Simulation summary

When the reaction Ti(CH3CH(CH3)O)4* → Ti(CH3CH(CH2)O)(CH3CH(CH3)O)3* + H* on Si/Ti-terminated Ti5Si3(0001) is calculated with RPBE//rev-vdW-DF2 (remark: the program warned about an electronic state), the forward activation barrier from the adsorbed reactant is 1.31 eV and the transition-state energy relative to the gas-phase reactant is 0.36 eV.
When tetragonal (P42/nmc) HfO2 with La on 12.5% of the cation sites and compensating vacancies on 3.12% of the O sites (clamped to the polar phase's (001) plane at -2% biaxial strain, in its own lowest orientation, one quasi-random Hf28La4O62 cell) is calculated with HSE06 on r²SCAN+rVV10 geometries (remark: the same calculation in r2SCAN+rVV10 missed its lab check; the polar phase is strongly distorted; the tetragonal cell is distorted, and is tetragonal only on average), the total energy relative to the ferroelectric orthorhombic (Pca2_1) film is -29.3 meV per formula unit.